DFT results

- isolated slab with 8 metal-atom layers built from bulk antipolar Pbca HfO₂ in the (001) orientation, Miller indices referred to a 10.0 × 5.2 × 5.0 Å cell, clean surface: r²SCAN+rVV10 (remark: this method missed its lab check) interlayer relaxation between cation layers 1 and 2 relative to the bulk (numbered from the surface, averaged over both faces) -9.8 %, interlayer relaxation between cation layers 2 and 3 relative to the bulk (numbered from the surface, averaged over both faces) 1.9 %, interlayer relaxation between cation layers 3 and 4 relative to the bulk (numbered from the surface, averaged over both faces) -0.1 %, interlayer relaxation between cation layers 4 and 5 relative to the bulk (numbered from the surface, averaged over both faces) 0.1 %
- t-ZrO₂ (110) slab in vacuum (P42/nmc, 6 cation layers), Miller indices refer to a 3.6 × 3.6 × 5.2 Å cell, 1 O per 26 Å² cell on each surface replaced by 2 Cl each: r²SCAN+rVV10 (remark: not checked against measurements; it may have no barrier to the lower form; only metastable) bulk-referenced out-of-plane strain between cation planes 1 and 2 (labeled from the higher-vacuum-level side) -4.7 %, bulk-referenced out-of-plane strain between cation planes 2 and 3 (labeled from the higher-vacuum-level side) 2.7 %, bulk-referenced out-of-plane strain between cation planes 3 and 4 (labeled from the higher-vacuum-level side) -0.5 %, bulk-referenced out-of-plane strain between cation planes 4 and 5 (labeled from the higher-vacuum-level side) 2.4 %, bulk-referenced out-of-plane strain between cation planes 5 and 6 (labeled from the higher-vacuum-level side) -4.3 %
- a free-standing (011) film of 5 cation layers cut from antipolar orthorhombic (Pbca) Hf0.5Zr0.5O2, indexed on a 10.0 × 5.2 × 5.1 Å cell, Hf and Zr in alternate planes, bare: r²SCAN+rVV10 (remark: this method missed its lab check; it may have no barrier to the lower form; only metastable) bulk-referenced out-of-plane strain between cation planes 1 and 2 (labeled from the higher-vacuum-level side) -9.8 %, bulk-referenced out-of-plane strain between cation planes 2 and 3 (labeled from the higher-vacuum-level side) 1.1 %, bulk-referenced out-of-plane strain between cation planes 3 and 4 (labeled from the higher-vacuum-level side) 2.5 %, bulk-referenced out-of-plane strain between cation planes 4 and 5 (labeled from the higher-vacuum-level side) -9.1 %